DFT results

When Ca₄LuO₁₀B₃ (space group #8) is calculated with r²SCAN, the mean electron effective mass is 0.63 electron masses.